{"compound": "amorphous SiO2 with 4.1 OH per nm²", "system": "C atom (in a molecule with no bond to the surface; bonded to 3 H and C) of intact adsorbed EtSH, coverage 0.69 per nm²", "method": "r²SCAN+rVV10", "remark": "one small patch, and a learned potential made the glass; the surface is metastable, as it has a lower form", "bond length C-H [Å]": 1.09, "bond length C-C [Å]": 1.51, "height above the adsorbate-free surface's top heavy atom [Å]": -1.2}